Crystal & Method & Remark & Result \\
\hline
Ta on Mo's site beside a vacancy of S in free-standing monolayer 2H-MoS2 & r2SCAN+rVV10 & - & favored charge state with the Fermi energy at the gap centre -1 e \\
Au_Mo point defect in suspended monolayer 2H-MoSe2 & dielectric-dependent range-separated hybrid r2SCAN & - & favored charge state with the Fermi energy at the gap centre 0.00 e; maximum stable defect charge q_max 1 e; lowest thermodynamically stable charge state -1 e \\
substitutional defect Te_Se in an unsupported InSe sheet one monolayer thick & DFT-HSE06 & - & favored charge state with the Fermi energy at the gap centre 0.00 e; one and only stable charge state 0.00 e \\
substitutional Co–Se vacancy complex, with Co at the W site, in freestanding monolayer 2H-WSe2 & rev-vdW-DF2 & - & favored charge state with the Fermi energy at the gap centre 0.00 e \\
Rh_Pt point defect in suspended monolayer 1T-PtSe2 & r2SCAN+rVV10 & - & favored charge state with the Fermi energy at the gap centre -1 e \\
Mg_Mo point defect in suspended monolayer 2H-MoTe2 & dielectric-dependent range-separated hybrid r2SCAN & - & favored charge state with the Fermi energy at the gap centre -1 e; maximum stable defect charge q_max 1 e; lowest thermodynamically stable charge state -2 e \\
P on As's site in free-standing monolayer arsenene (buckled honeycomb) & DFT-HSE06 & - & favored charge state with the Fermi energy at the gap centre 0.00 e; one and only stable charge state 0.00 e \\
SH on the nitrogen site in freestanding monolayer h-BN & r2SCAN+rVV10 & - & favored charge state with the Fermi energy at the gap centre 0.00 e \\
Re on Hf's site beside a vacancy of S in free-standing monolayer 1T-HfS2 & DFT-HSE06 & a further charge may be stable & favored charge state with the Fermi energy at the gap centre 1 e; maximum stable defect charge q_max 2 e; lowest thermodynamically stable charge state -1 e \\
C_Se in free-standing puckered monolayer SnSe & DFT-HSE06 & a charge is only barely stable & favored charge state with the Fermi energy at the gap centre 0.00 e; maximum stable defect charge q_max 2 e; lowest thermodynamically stable charge state -2 e \\
Si on Sn's site in free-standing monolayer 1T-SnSe2 & DFT-HSE06 & a further charge may be stable & favored charge state with the Fermi energy at the gap centre 0.00 e; maximum stable defect charge q_max 2 e; lowest thermodynamically stable charge state 0.00 e \\
Ta_W point defect in suspended monolayer 2H-WS2 & dielectric-dependent range-separated hybrid r2SCAN & a charge is only barely stable & favored charge state with the Fermi energy at the gap centre -1 e; maximum stable defect charge q_max 1 e; lowest thermodynamically stable charge state -1 e \\
Se on S's site in free-standing monolayer 1T-PtS2 & DFT-HSE06 & - & favored charge state with the Fermi energy at the gap centre 0.00 e; one and only stable charge state 0.00 e \\
C_Te point defect in suspended monolayer 2H-WTe2 & r2SCAN+rVV10 & - & favored charge state with the Fermi energy at the gap centre 0.00 e \\
substitutional defect Zn_Ga in an unsupported GaS sheet one monolayer thick & r2SCAN+rVV10 & - & favored charge state with the Fermi energy at the gap centre -1 e \\
substitutional Sb on the P site in freestanding single-layer black phosphorus & dielectric-dependent range-separated hybrid r2SCAN & - & favored charge state with the Fermi energy at the gap centre 0.00 e; one and only stable charge state 0.00 e \\
1T-ZrS2 (monolayer, free-standing), defect: F adatom & dielectric-dependent range-separated hybrid r2SCAN & - & favored charge state with the Fermi energy at the gap centre -1 e; maximum stable defect charge q_max 1 e; lowest thermodynamically stable charge state -1 e \\